{"formula": "In3GaSe2S2", "sg": "Cm", "case": "I substituting for Se (next to 1 Ga and 2 In), 1 in 6", "xc": "HSE06+D3(BJ)", "calculated maximum gap around the Fermi energy [eV]": 1.145, "calculated energy gap between occupied and unoccupied states [eV]": 0.000}